DFT results

HfOsAs (space group P-62m)
functional: r2SCAN
plasma frequency: 3.10 eV
r.m.s. Fermi speed: 2.96 ×10⁵ m/s
ρλ: 17.0 ×10⁻¹⁶ Ω m²
minimum plasma frequency: 2.02 eV
highest plasma frequency ωp in any direction: 4.55 eV
ρλ along the most favorable axis: 8.10 ×10⁻¹⁶ Ω m²

La2IrSi3 (space group Fmmm)
functional: r2SCAN
plasma frequency: 1.90 eV
r.m.s. Fermi speed: 3.19 ×10⁵ m/s
ρλ: 47.0 ×10⁻¹⁶ Ω m²
minimum plasma frequency: 1.73 eV
highest plasma frequency ωp in any direction: 2.13 eV
ρλ along the most favorable axis: 39.9 ×10⁻¹⁶ Ω m²

LaMgAl (space group P63/mmc)
functional: r2SCAN
plasma frequency: 2.47 eV
r.m.s. Fermi speed: 5.01 ×10⁵ m/s
ρλ: 43.3 ×10⁻¹⁶ Ω m²
minimum plasma frequency: 2.39 eV
highest plasma frequency ωp in any direction: 2.64 eV
ρλ along the most favorable axis: 39.8 ×10⁻¹⁶ Ω m²

BaPtAg2 (space group R3m)
functional: r2SCAN
plasma frequency: 4.51 eV
r.m.s. Fermi speed: 7.08 ×10⁵ m/s
ρλ: 18.0 ×10⁻¹⁶ Ω m²
minimum plasma frequency: 2.84 eV
highest plasma frequency ωp in any direction: 5.14 eV
ρλ along the most favorable axis: 14.1 ×10⁻¹⁶ Ω m²

monoclinic In4Mg7Ca3 (space group No. 12)
functional: r2SCAN
plasma frequency: 3.56 eV
r.m.s. Fermi speed: 5.56 ×10⁵ m/s
ρλ: 22.8 ×10⁻¹⁶ Ω m²
minimum plasma frequency: 3.13 eV
highest plasma frequency ωp in any direction: 3.97 eV
ρλ along the most favorable axis: 18.5 ×10⁻¹⁶ Ω m²

tetragonal RuLaGeF (space group No. 129)
functional: r2SCAN
plasma frequency: 2.24 eV
r.m.s. Fermi speed: 3.45 ×10⁵ m/s
ρλ: 37.0 ×10⁻¹⁶ Ω m²
minimum plasma frequency: 1.16 eV
highest plasma frequency ωp in any direction: 2.61 eV
ρλ along the most favorable axis: 29.2 ×10⁻¹⁶ Ω m²

tetragonal Ag5YLa2 (space group No. 139)
functional: r2SCAN
plasma frequency: 3.29 eV
r.m.s. Fermi speed: 3.51 ×10⁵ m/s
ρλ: 17.8 ×10⁻¹⁶ Ω m²
minimum plasma frequency: 2.92 eV
highest plasma frequency ωp in any direction: 3.47 eV
ρλ along the most favorable axis: 16.3 ×10⁻¹⁶ Ω m²

Y4CoIn3 (space group P4/mmm)
functional: r2SCAN
plasma frequency: 3.45 eV
r.m.s. Fermi speed: 5.64 ×10⁵ m/s
ρλ: 25.8 ×10⁻¹⁶ Ω m²
minimum plasma frequency: 1.74 eV
highest plasma frequency ωp in any direction: 4.05 eV
ρλ along the most favorable axis: 19.4 ×10⁻¹⁶ Ω m²